Computed values

amorphous InGaZnO4 of low density (4.75 g/cm³), In atom (neighbours O at 2.02, 2.09, 2.10 and 2.16 Å; nearest metal In at 3.23 Å; 2.33 Å from the defect) at an O vacancy (charge +1; the missing O was bonded to 3 In and 1 Ga; nearest metals In at 2.0 Å, In at 2.3 Å, In at 2.5 Å, Ga at 2.7 Å and Zn at 3.5 Å) by r2SCAN (remark: a learned potential made the glass; this form is never the stable one in HSE06) -> s-like net spin within the atom's PAW radius 0.018 electrons, atomic p spin population (PAW sphere) 0.013 electrons, d contribution to the atomic spin moment inside the PAW sphere 0.007 electrons
amorphous indium gallium zinc oxide with an atomic ratio of In:Ga:Zn = 1:1:2, O atom (neighbours Zn at 1.99 Å (which has 4 O), Zn at 2.06 Å (4 O), In at 2.10 Å (5 O), In at 2.12 Å (4 O); 2.98 Å from the defect) at an O vacancy holding one H (charge 0; as H on metal; the missing O was bonded to 1 In and 3 Zn; nearest metals Zn at 1.7 Å, In at 1.9 Å, Zn at 2.1 Å, Zn at 2.6 Å and Zn at 3.5 Å) by r2SCAN (remark: a learned potential made the glass; it may ionize in a larger cell; this form is never the stable one in HSE06) -> s-like net spin within the atom's PAW radius 0.006 electrons, atomic p spin population (PAW sphere) 0.040 electrons
gallium zinc oxide (amorphous, 1 Ga per 5 Zn), O atom (neighbours Ga at 1.84 Å (which has 3 O), Zn at 1.89 Å (4 O), Zn at 2.01 Å (4 O), Zn at 2.41 Å (4 O); 2.44 Å from the defect) at an O vacancy (charge +1; the missing O was bonded to 1 Ga and 3 Zn; nearest metals Ga at 1.7 Å, Zn at 1.9 Å, Zn at 2.2 Å, Zn at 2.7 Å and Zn at 3.3 Å) by r2SCAN (remark: a learned potential made the glass; the structure isn't a minimum in HSE06; this form is never the stable one in HSE06) -> s-like net spin within the atom's PAW radius 0.003 electrons, atomic p spin population (PAW sphere) 0.062 electrons
non-crystalline Ga2O3, O atom (neighbours Ga at 1.82 Å (which has 4 O), Ga at 1.86 Å (5 O), Ga at 2.29 Å (5 O); 2.46 Å from the defect) at an O vacancy (charge +1; the missing O was bonded to 3 Ga; nearest metals Ga at 1.7 Å, Ga at 2.0 Å, Ga at 2.8 Å, Ga at 3.1 Å and Ga at 3.4 Å) by LAK on r2SCAN geometries (remark: a learned potential made the glass; it may ionize in a larger cell; this form is never the stable one in HSE06) -> s-like net spin within the atom's PAW radius 0.008 electrons, atomic p spin population (PAW sphere) 0.038 electrons
amorphous In-Ga-Zn oxide (In:Ga:Zn = 1:3:6), H atom (neighbours Zn at 1.67 Å (which has 3 O), In at 2.32 Å (5 O); nearest O at 2.72 and 2.74 Å) at an O vacancy holding one H (charge 0; as H on metal; the missing O was bonded to 1 In, 2 Ga and 1 Zn; nearest metals Ga at 1.7 Å, Ga at 1.9 Å, Zn at 1.9 Å, In at 2.6 Å and Ga at 3.2 Å) by LAK on r2SCAN geometries (remark: a learned potential made the glass; this form is never the stable one in HSE06) -> s-like net spin within the atom's PAW radius 0.056 electrons
amorphous indium gallium zinc oxide with an atomic ratio of In:Ga:Zn = 1:1:4, Ga atom (neighbours O at 1.79, 1.87, 1.87 and 1.90 Å; nearest metal Ga at 3.03 Å; 4.38 Å from the defect) at an O vacancy (charge +1; the missing O was bonded to 1 In, 1 Ga and 2 Zn; nearest metals Ga at 1.8 Å, Zn at 2.2 Å, In at 2.5 Å, Zn at 2.6 Å and Zn at 3.2 Å) by r2SCAN (remark: a learned potential made the glass; this form is never the stable one in HSE06) -> s-like net spin within the atom's PAW radius 0.006 electrons, atomic p spin population (PAW sphere) 0.006 electrons, d contribution to the atomic spin moment inside the PAW sphere 0.002 electrons
amorphous In-Ga-Zn oxide (In:Ga:Zn = 1:2:1), Ga atom (neighbours O at 1.85, 1.91 and 1.93 Å; nearest metal Zn at 2.96 Å; 1.78 Å from the defect) with the most spin in its sphere at an O vacancy (charge +1; the missing O was bonded to 1 In and 2 Ga; nearest metals Ga at 1.8 Å, Ga at 2.3 Å, In at 3.3 Å, In at 3.3 Å and Ga at 3.5 Å) by HSE06 on r2SCAN geometries (remark: a learned potential made the glass; this form is never the stable one in HSE06) -> s-like net spin within the atom's PAW radius 0.190 electrons, atomic p spin population (PAW sphere) 0.136 electrons, d contribution to the atomic spin moment inside the PAW sphere 0.000 electrons
amorphous In-Ga-Zn oxide (In:Ga:Zn = 2:1:3), In atom (neighbours O at 2.07, 2.16, 2.26, 2.29 and 2.60 Å; nearest metal Zn at 2.97 Å; 1.76 Å from the defect) with the most spin in its sphere at an O vacancy (charge +1; the missing O was bonded to 2 In and 2 Zn; nearest metals In at 1.8 Å, Zn at 1.8 Å, Zn at 2.4 Å, In at 2.4 Å and Zn at 3.7 Å) by r2SCAN (remark: a learned potential made the glass; it may ionize in a larger cell; this form is never the stable one in HSE06) -> s-like net spin within the atom's PAW radius 0.105 electrons, atomic p spin population (PAW sphere) 0.075 electrons, d contribution to the atomic spin moment inside the PAW sphere 0.006 electrons